Computed values

α-cristobalite SiO2(101) with 4.9 single silanols per nm², band of the Si-O stretch of OH bonded to Si (mixed with the motion of the slab's own bonds; the higher in wavenumber of 2 such; 2 modes per cell) at the reacting site before the step O-HfCl3* + N2H4 → O-HfCl2(NHNH2)* + HCl (earlier: HfCl4 binds at O-H and loses Cl as HCl), 1.6 nm² cell by DFT (PBEsol) (remark: not checked against measurements) -> integrated IR absorption intensity per cell, polarised along the surface normal 4.5 km/mol